## β-Si3N4(0001) with 6.0 NH2/nm² and 6.0 NH/nm², band of the symmetric Mo-F stretch of F bonded to Mo (mixed with the motion of the slab's own bonds; one mode per cell) at the reacting site after the step N-H* + MoF6 → N-MoF5* + HF, 1.5 nm² per periodic cell
r²SCAN+rVV10 results
remark: not checked against measurements; other bonds also changed, which the equation doesn't show; the product may have lower forms; less sure, as it couples to atoms that were held
IR intensity per cell with the field normal to the surface: 35 km/mol

## the reactant complex of the gas-phase protolysis Cu(dmap)2 + H2O2 → Cu(dmap)(OOH) + Hdmap, doublet; Hdmap: 1-dimethylamino-2-propanol, dmap: 1-dimethylamino-2-propoxide
r²SCAN-D4//ωB97X-D3(BJ) results
remark: not checked against measurements
ΔH_298 with respect to the isolated reactants: -65.8 kJ/mol

## aqueous Y-O scission with HF2⁻ as the etching species (Y(OH)2(H2O)-OY(OH)2(H2O) cluster for Y2O3), with 3 more explicit water molecules and 1 mol dm⁻³ etchant, entering group attaches to the metal first, not the most favourable route found
ωB97M-V/C-PCM//B3LYP-D4 results
remark: this method missed its lab check; the metal has fewer neighbors than in many solids, so may react far more easily than its film; the metal may hold too few waters; ωB97M-V's barriers on metals are below measured ones; forms with a further bridge, which can be much lower, were left out
free energy of activation ΔG_act (25 °C, max. rise from reactants or any prior minimum): 80.9 kJ/mol

## third intermediate in the aqueous cleavage of the Ge-N bond of GeF3-NHGe(OH)3 (a cluster model of the oxidised surface of a nitride of Ge) by HCl, 3 further explicit waters, etchant at 1 mol/L, its parts already together, associative path; at this point: adduct
ωB97M-V/SMD//B3LYP-D4 results
Wiberg bond index (WBI) for the Ge-N bond to the departing group: 0.48
IAO atomic charge at the Ge centre: 1.66 e
IAO charge on the leaving N: -0.89 e

## amorphous oxide of In and Zn in the atomic ratio 1:5, Zn atom (bonded to 4 O at 1.91 to 2.04 Å) (the higher in coupling of 2 such), quenched structure 3, no defects
LAK on r²SCAN geometries results
remark: such values missed their lab check; a learned potential made the glass
nuclear quadrupole coupling constant C_Q of ⁶⁷Zn: 23.9 MHz

## amorphous InGaZnO4 with 6.9 OH per nm², Zr atom (in C6H16N2Zr; bonded to 2 N, and to 2 O of the surface) of the adsorbed product of the step O-H* + O-Zr(NEtMe)3* → (O)2Zr(NEtMe)2* + HNEtMe (earlier: Zr(NEtMe)4 binds at O-H and loses NEtMe as HNEtMe), coverage 0.86 per nm²
r²SCAN on r²SCAN+rVV10 geometries results
remark: one small patch, and a learned potential made the glass; the surface is metastable, as it has a lower form; the product may have lower forms
net Bader charge of the zirconium atom in the ground state: 2.44 e
final-state partial charge on Zr from Bader analysis, including the charge of the core hole: 2.41 e
Bader electron gain ΔN of the adsorbate in response to core ionization (overestimates the transferred charge): 0.43

## HfF4(-111), reaction Hf(acac)* + F* + Sn(acac)2(g) → Hf(acac)2* + SnF(acac)(g) at a top Hf atom (originally bonded to 6 F), 1.78 nm² cell
ωB97M-V//r²SCAN+rVV10 results
remark: not checked against measurements
ΔE_rxn for the ligand-uptake step: -0.72 eV

## hafnium oxide (HfO2), recoiling O atom, monoclinic baddeleyite lattice (a < b < c, β = 99°), recoil atom with 3-fold Hf coordination, simulation box of 192 atoms at 0 K, initial velocity roughly 3° from [100] and 34° from the vector to a bonded neighbor, along a line passing 1.1 Å from the O atom 2.8 Å in front
r²SCAN molecular dynamics results
max. PKA displacement (E_PKA = 11.9 eV): 1.88 angstrom
max. PKA displacement (E_PKA = 14.3 eV): 2.40 angstrom
max. PKA displacement (E_PKA = 17.2 eV): 2.71 angstrom
max. PKA displacement (E_PKA = 20.6 eV): 3.13 angstrom
max. PKA displacement (E_PKA = 24.8 eV): 3.49 angstrom
max. PKA displacement (E_PKA = 27.1 eV): 4.79 angstrom